Within HSEsol, Bi substituting for Ca in LiCaAlN2 in P21/c (1 in 8) is found to have a calculated widest gap near the Fermi level of 1.696 eV, a calculated gap between filled and empty levels of 0.972 eV, a net spin moment of the cell of 1 μB and a largest spin moment on one atom of 0.118 μB.
The Ga_Ge defect in rhombohedral Mn2Ni3Ge in #166 (1 out of 4) was studied in PBEsol+DMFT, where its largest lasting moment of a d shell in the paramagnet equals 3.741 μB and its largest instantaneous moment of a d shell equals 3.859 μB.
tetragonal TiRu2Pt2Al3 in #99 was studied in PBEsol+DMFT, where its largest lasting moment of a d shell in the paramagnet equals 0.000 μB and its largest instantaneous moment of a d shell equals 1.533 μB.
tetragonal BaZnIn3 in #107 was studied in r2SCAN, where its density of states within about 0.4 eV of the Fermi level equals 0.340 states/eV per atom.